First-principles data

[HSE06] Ni₄Mo₃Ta₃Ru₆ (Fmm2, orthorhombic) (remark: doubtful: it includes the strain energy of another functional's geometry): ΔE_mix vs. P4mm Ru₃Mo₃Ni₂ and P4mm Ru₃Ta₃Ni₂ = -33.60 meV atom⁻¹